Relaxed structures from a DFT study of the reaction S-S + NH3 → S-NH2 + H-S of one molecule with one S-S bond in amorphous GeS2

They can include metastable forms, forms that only their symmetry keeps from distorting, and reference structures, such as a clean host or a free molecule. Many lattices were held, and may come from another functional. Learned potentials proposed many of the starting structures, and made any amorphous part.

A cell of the film with the gas or its products, at a minimum along the reaction's path (34 Ge, 3 H, 1 N and 68 S atoms), relaxed in r2SCAN+rVV10:
106
Lattice="14.9965 0.2922 0.1177 0.3114 13.8391 -0.1146 0.1406 -0.1104 13.7035" pbc="T T T"
Ge 11.696 5.307 0.231
S 3.339 3.77 0.288
Ge 1.773 1.756 0.432
S 12.56 10.465 0.353
S 1.558 10.066 0.502
S 6.228 5.665 0.618
S 8.545 1.999 0.754
S 9.659 5.575 1.036
S 2.943 0.121 1.145
Ge 12.35 12.45 1.27
Ge 14.971 4.925 1.416
Ge 10.366 0.969 1.543
S 0.094 2.434 1.696
Ge 4.846 4.455 1.872
S 5.029 9.014 1.887
Ge 9.313 3.643 2.062
S 12.967 5.566 2.068
S 14.305 12.703 2.343
Ge 6.048 7.098 2.359
S 10.462 12.8 2.404
S 5.175 2.389 2.63
S 1.462 5.685 2.583
S 6.117 12.373 2.557
S 8.434 9.409 2.69
S 14.237 8.899 2.77
S 11.069 2.586 2.915
Ge 6.407 10.257 3.129
S 7.945 7.577 3.482
S 4.636 5.851 3.582
S 8.016 4.426 3.682
Ge 14.248 10.945 3.714
Ge 0.323 7.105 3.89
Ge 6.697 2.736 4.226
S 7.868 0.86 4.405
Ge 6.598 13.156 4.602
S 1.013 11.206 4.794
S 12.304 11.168 4.751
S 12.102 7.356 5.109
S 2.019 7.754 5.177
S 6.083 10.128 5.35
S 13.853 6.401 5.435
S 4.702 13.771 5.606
S 7.564 11.502 5.748
S 1.359 1.378 6.061
Ge 12.353 9.386 6.079
S 5.906 3.453 6.185
Ge 1.064 9.485 6.191
S 9.483 3.137 6.414
S 12.899 2.629 6.502
S 10.368 9.916 6.964
S 2.665 4.611 7.085
S 14.146 9.374 7.442
Ge 7.557 2.697 7.482
S 9.337 6.396 7.471
S 2.619 10.32 7.52
Ge 14.584 1.567 7.558
Ge 11.079 2.361 7.748
Ge 5.125 0.133 7.835
Ge 2.25 2.52 7.774
S 14.39 13.277 7.845
S 7.315 0.55 8.003
S 10.5 0.311 8.32
Ge 9.821 8.358 8.431
S 4.589 7.28 8.696
S 3.972 1.68 8.938
S 5.355 12.057 8.868
H 14.002 5.445 8.981
Ge 2.943 5.776 8.971
S 0.491 2.377 9.134
Ge 2.929 8.739 9.067
Ge 9.241 5.104 9.283
S 1.29 7.242 9.294
S 7.893 8.943 9.341
Ge 12.673 13.537 9.301
S 7.431 3.82 9.405
S 11.187 3.91 9.446
S 11.585 8.099 9.749
N 14.272 5.563 9.957
S 12.414 11.529 10.101
Ge 14.827 11.295 10.175
H 14.055 4.684 10.426
H 13.646 6.264 10.353
S 12.957 1.423 10.646
S 3.225 4.28 10.613
S 8.693 12.383 10.584
S 3.114 10.096 10.833
Ge 6.441 12.538 10.828
Ge 8.268 10.258 11.115
S 9.024 5.929 11.345
Ge 10.924 2.33 11.45
Ge 10.524 7.565 11.612
S 14.881 9.033 11.782
S 6.242 10.576 11.947
S 5.41 0.449 12.001
S 1.832 1.411 12.01
S 15.057 12.614 12.182
Ge 2.061 8.839 12.325
Ge 3.533 13.306 12.347
Ge 2.55 5.203 12.534
S 9.57 9.297 12.637
S 12.502 3.451 12.824
S 0.368 5.053 12.825
S 3.512 7.18 12.767
S 12.246 7.141 12.924
Ge 14.765 10.764 13.28
S 12.068 0.274 13.765

A cell of the film with the gas or its products, at a minimum along the reaction's path (34 Ge, 3 H, 1 N and 68 S atoms), relaxed in r2SCAN+rVV10:
106
Lattice="14.9965 0.2922 0.1177 0.3114 13.8391 -0.1146 0.1406 -0.1104 13.7035" pbc="T T T"
S 11.998 0.384 0.192
S 3.482 3.676 0.322
Ge 11.731 5.326 0.391
Ge 1.857 1.759 0.539
S 12.505 10.427 0.51
S 1.464 9.844 0.725
S 6.262 5.649 0.789
S 8.624 2.05 0.877
S 2.978 0.087 1.252
S 9.736 5.622 1.281
Ge 15.095 4.994 1.374
Ge 12.37 12.438 1.392
Ge 10.433 0.991 1.658
S 0.293 2.557 1.878
Ge 4.881 4.39 1.999
S 13.113 5.581 2.143
S 4.953 8.956 2.08
Ge 9.38 3.656 2.235
S 1.554 6.085 2.206
Ge 6.008 7.054 2.539
S 14.337 12.651 2.454
S 10.482 12.827 2.512
S 6.102 12.331 2.692
S 5.236 2.331 2.763
S 8.372 9.37 2.846
S 11.139 2.585 3.061
S 14.014 8.842 3.182
Ge 6.348 10.216 3.287
S 4.611 5.755 3.725
S 7.897 7.547 3.665
S 8.057 4.393 3.855
Ge 0.363 6.911 3.944
Ge 14.205 10.955 3.901
Ge 6.751 2.686 4.368
S 7.911 0.802 4.535
Ge 6.619 13.118 4.728
S 11.448 7.759 4.765
S 1.006 11.124 4.961
S 12.31 11.391 4.981
S 14.281 5.519 5.157
S 1.976 7.641 5.303
S 6.045 10.113 5.513
H 10.375 7.543 5.553
S 4.732 13.757 5.736
S 7.56 11.456 5.879
Ge 12.1 9.458 6.03
S 1.369 1.357 6.219
S 5.969 3.396 6.336
Ge 0.924 9.34 6.271
S 12.9 2.519 6.588
S 9.535 3.098 6.56
N 14.644 5.718 6.76
H 0.638 5.355 6.881
S 2.925 4.538 7.174
H 14.18 6.498 7.22
S 13.941 9.087 7.346
S 10.332 10.038 7.271
Ge 7.621 2.641 7.629
S 9.343 6.416 7.647
Ge 14.606 1.628 7.737
S 2.365 10.192 7.727
Ge 11.129 2.343 7.904
Ge 2.302 2.497 7.895
Ge 5.151 0.074 7.967
S 14.498 13.327 8.106
S 7.343 0.5 8.157
S 10.541 0.319 8.549
Ge 9.819 8.38 8.633
S 4.574 7.328 8.792
S 5.384 11.991 8.988
S 3.924 1.542 9.105
Ge 3.091 5.689 9.074
S 0.504 2.61 9.215
Ge 2.813 8.636 9.242
Ge 9.328 5.079 9.438
S 1.296 6.986 9.453
Ge 12.734 13.552 9.507
S 7.54 3.759 9.557
S 11.309 3.94 9.559
S 7.875 8.874 9.555
S 11.592 8.079 9.931
S 12.422 11.546 10.292
Ge 14.817 11.232 10.36
S 3.454 4.208 10.7
S 13.033 1.446 10.829
S 8.697 12.316 10.752
S 3.037 10.003 10.994
Ge 6.444 12.498 10.959
Ge 8.235 10.208 11.313
S 9.084 5.858 11.516
Ge 10.993 2.369 11.577
Ge 10.53 7.541 11.788
S 14.845 8.936 11.917
S 5.412 0.426 12.097
S 1.835 1.354 12.123
S 6.2 10.558 12.112
S 15.105 12.495 12.391
Ge 2.013 8.724 12.501
Ge 3.545 13.258 12.459
Ge 2.652 5.108 12.581
S 0.465 4.839 12.725
S 3.549 7.115 12.804
S 9.529 9.238 12.834
S 12.53 3.452 13.017
S 12.266 7.15 13.086
Ge 14.724 10.641 13.46

A cell of the film after the reaction (34 Ge, 3 H, 1 N and 68 S atoms), relaxed in r2SCAN+rVV10:
106
Lattice="14.9965 0.2922 0.1177 0.3114 13.8391 -0.1146 0.1406 -0.1104 13.7035" pbc="T T T"
S 11.949 0.423 0.203
S 3.36 3.73 0.449
Ge 11.656 5.368 0.362
S 12.5 10.493 0.517
Ge 1.739 1.793 0.619
S 1.467 9.985 0.733
S 6.183 5.674 0.832
S 8.567 2.048 0.893
S 9.634 5.64 1.21
S 2.852 0.127 1.358
Ge 12.346 12.492 1.418
Ge 14.956 5.041 1.453
Ge 10.392 1.024 1.681
S 0.111 2.576 1.898
Ge 4.83 4.413 2.068
S 4.905 8.977 2.148
Ge 9.325 3.689 2.21
S 12.956 5.631 2.161
S 1.453 5.985 2.421
S 14.303 12.737 2.492
Ge 5.968 7.077 2.594
S 10.464 12.865 2.552
S 5.194 2.343 2.797
S 6.026 12.349 2.771
S 8.326 9.395 2.89
S 11.095 2.645 3.05
S 14.044 8.954 3.067
Ge 6.302 10.234 3.353
S 7.867 7.566 3.705
S 4.579 5.777 3.795
S 8.018 4.408 3.851
Ge 14.2 11.026 3.919
Ge 0.234 7.056 4.006
Ge 6.736 2.686 4.379
S 7.886 0.8 4.559
H 0.642 3.877 4.587
Ge 6.582 13.133 4.798
S 11.65 7.725 4.89
S 0.99 11.195 4.993
S 12.288 11.379 4.994
S 14.094 5.78 5.295
S 1.951 7.721 5.284
N 0.329 4.39 5.41
S 6.009 10.123 5.58
S 4.709 13.782 5.824
H 11.014 7.124 5.926
S 7.526 11.466 5.942
H 1.1 4.707 5.999
Ge 12.18 9.492 6.136
S 5.961 3.402 6.343
Ge 0.95 9.409 6.314
S 1.444 1.332 6.351
S 12.929 2.616 6.645
S 9.524 3.119 6.562
S 3.039 4.554 7.316
S 10.342 10.079 7.265
S 14.002 9.199 7.465
Ge 7.612 2.658 7.64
S 9.275 6.48 7.628
S 2.441 10.235 7.734
Ge 14.622 1.689 7.795
Ge 11.125 2.38 7.912
Ge 2.335 2.528 8.016
Ge 5.141 0.107 8.051
S 14.499 13.384 8.141
S 7.337 0.523 8.203
S 10.539 0.346 8.524
Ge 9.783 8.437 8.624
S 4.587 7.365 8.921
S 5.353 12.024 9.066
S 3.948 1.576 9.228
Ge 3.079 5.747 9.191
S 0.501 2.683 9.275
Ge 2.818 8.689 9.283
Ge 9.292 5.131 9.418
S 7.507 3.81 9.546
S 1.284 7.056 9.475
S 7.847 8.965 9.54
Ge 12.713 13.59 9.514
S 11.266 3.987 9.565
S 11.559 8.106 9.905
S 12.405 11.578 10.283
Ge 14.799 11.283 10.352
S 12.984 1.493 10.835
S 3.392 4.265 10.826
S 8.635 12.386 10.83
S 3.015 10.064 11.028
Ge 6.381 12.519 11.055
Ge 8.207 10.256 11.332
S 9.024 5.93 11.483
Ge 10.935 2.406 11.574
Ge 10.497 7.586 11.764
S 14.836 8.991 11.961
S 5.339 0.418 12.236
S 1.77 1.396 12.201
S 6.172 10.547 12.152
S 15.063 12.575 12.37
Ge 1.998 8.796 12.543
Ge 3.452 13.281 12.568
Ge 2.584 5.176 12.698
S 0.392 4.937 12.817
S 9.526 9.287 12.827
S 3.501 7.174 12.933
S 12.465 3.489 13.005
S 12.225 7.184 13.059
Ge 14.714 10.729 13.461

A cell of the film after the gas was taken out (34 Ge and 68 S atoms), relaxed in r2SCAN+rVV10:
102
Lattice="14.9965 0.2922 0.1177 0.3114 13.8391 -0.1146 0.1406 -0.1104 13.7035" pbc="T T T"
Ge 11.678 5.329 0.247
S 3.35 3.743 0.297
Ge 1.761 1.744 0.41
S 12.544 10.463 0.361
S 1.539 10.039 0.532
S 6.223 5.648 0.645
S 8.549 2.009 0.762
S 2.919 0.108 1.14
S 9.65 5.594 1.073
Ge 12.343 12.452 1.274
Ge 14.963 4.929 1.357
Ge 10.37 0.975 1.547
S 0.084 2.443 1.665
Ge 4.846 4.427 1.895
S 5.008 8.995 1.916
Ge 9.316 3.648 2.077
S 12.984 5.583 2.059
S 14.301 12.7 2.346
Ge 6.03 7.08 2.388
S 10.464 12.81 2.419
S 1.462 5.716 2.497
S 6.102 12.358 2.583
S 5.178 2.363 2.656
S 8.413 9.39 2.715
S 14.203 8.901 2.771
S 11.078 2.591 2.919
Ge 6.387 10.241 3.154
S 7.923 7.563 3.517
S 4.619 5.824 3.603
S 8.016 4.409 3.705
Ge 14.238 10.944 3.72
Ge 0.319 7.097 3.851
Ge 6.709 2.711 4.248
S 7.876 0.833 4.423
Ge 6.595 13.14 4.628
S 1.006 11.189 4.804
S 12.299 11.161 4.765
S 12.11 7.331 5.11
S 2.017 7.742 5.138
S 13.874 6.397 5.423
S 6.061 10.115 5.375
S 4.701 13.772 5.628
S 7.549 11.48 5.774
S 1.362 1.408 6.111
Ge 12.351 9.366 6.077
S 5.926 3.428 6.21
Ge 1.044 9.449 6.179
S 9.493 3.124 6.427
S 12.894 2.621 6.482
S 10.376 9.899 6.971
S 2.841 4.605 7.082
S 14.14 9.356 7.445
Ge 7.579 2.674 7.505
S 9.323 6.389 7.476
Ge 14.587 1.666 7.611
S 2.57 10.265 7.551
Ge 11.101 2.385 7.765
Ge 2.272 2.561 7.794
Ge 5.119 0.122 7.86
S 14.463 13.363 7.937
S 7.312 0.532 8.033
S 10.527 0.344 8.366
Ge 9.843 8.341 8.44
S 4.605 7.323 8.738
S 5.347 12.043 8.886
S 3.924 1.625 8.989
Ge 3.042 5.746 8.981
S 0.47 2.618 9.114
Ge 2.881 8.699 9.106
Ge 9.277 5.102 9.292
S 1.3 7.118 9.296
S 7.911 8.932 9.341
Ge 12.703 13.576 9.347
S 7.491 3.784 9.435
S 11.256 3.959 9.442
S 11.613 8.046 9.744
S 12.422 11.553 10.108
Ge 14.825 11.291 10.193
S 3.334 4.269 10.636
S 8.686 12.376 10.601
S 12.983 1.456 10.696
Ge 6.436 12.52 10.845
S 3.071 10.071 10.852
Ge 8.268 10.245 11.117
Ge 10.939 2.381 11.439
S 9.039 5.926 11.352
Ge 10.539 7.561 11.611
S 14.867 9.014 11.794
S 6.234 10.547 11.943
S 5.408 0.427 12.028
S 1.836 1.39 11.988
S 15.064 12.597 12.207
Ge 3.531 13.286 12.347
Ge 2.038 8.813 12.359
Ge 2.583 5.181 12.54
S 9.589 9.303 12.628
S 0.393 4.992 12.742
S 3.513 7.171 12.787
S 12.484 3.461 12.872
S 12.242 7.156 12.949
Ge 14.752 10.747 13.298
S 12.064 0.273 13.767
